First-principles data

Compound & Symmetry & System & Theory & Remark & Result \\
\hline
α-Co(0001) surface & P63/mmc, hexagonal & 13.9-Å-thick slab & LDA (VWN) & - & net magnetic moment μ 1.58 μ_B/atom \\
Al8As3P2Sb3 & Cm, monoclinic & Sn_Sb (site 3 of 3), substitution level 1/6 & HSE06 hybrid DFT & - & calculated widest DOS gap near the Fermi level E_F 0.596 eV; calculated E_gap (HOMO-LUMO) 0.000 eV \\
PdPtGe & P63mc & Al substituting for Ge, 1 in 12 & HSE06 hybrid DFT & doubtful: it includes the strain energy of another functional's geometry & energy of substitution -0.99 eV \\
Y2Cu2Te (yttrium copper telluride) & P-6m2, hexagonal & Mn_Cu (site 2 of 2), 12.5% Mn doping & TASK & doubtful & net spin magnetization integrated over the cell 6.012 μ_B \\
InGa7Sb8 (indium gallium antimonide) & Cm, monoclinic & As_Sb (site 8 of 8), substitution level 1/24 & HSE06 hybrid DFT & - & calculated widest DOS gap near the Fermi level E_F 0.354 eV; calculated E_gap (HOMO-LUMO) 0.354 eV \\
V2ZnN (vanadium zinc nitride) & P63/mmc, hexagonal & - & GGA-PBEsol & - & electronic density of states near the Fermi level (within about 0.2 eV) 0.668 states/eV per atom; G_Hill 117.2 GPa; modulus of elasticity (Hill average) 290.0 GPa; C11 356.3 GPa; C12 78.67 GPa; C13 122.4 GPa \\
Fe4Co2PdNi intermetallic & P4mm, tetragonal & - & DFT-LDA & - & electronic density of states near the Fermi level (within about 0.4 eV) 0.996 states/eV per atom; spin polarization P close to the Fermi level -56.29 %; largest atomic spin magnetic moment 2.825 μ_B \\
AlIn intermetallic & Pmma, orthorhombic & - & vdW-DF3-opt1 & doubtful: it includes the strain energy of another functional's geometry & mixing energy relative to Al and In in the P63/mmc structure 154.2 meV atom⁻¹ \\
MgNi2IrO6 (magnesium nickel iridium oxide) & R3, rhombohedral & V_Ni^{×} (site 2 of 2), 40-atom simulation cell & r2SCAN meta-GGA & doubtful & net spin magnetization integrated over the cell 5.998 μ_B; largest atomic spin magnetic moment 1.245 μ_B \\
Pd6CuGa5 & P2/m & (001) surface, 18.4 Å film & r2SCAN meta-GGA & - & WF 4.74 eV \\
MoN & P63/mmc & Pt substituting for Mo (site 2 of 2), 1 in 16 & r2SCAN meta-GGA & - & electronic density of states near the Fermi level (within about 0.4 eV) 0.400 states/eV per atom \\
Ta4Cr3 & P6/mmm & - & PET-OMat-S (machine-learned potential) & - & V/N 15.5 A^3/atom \\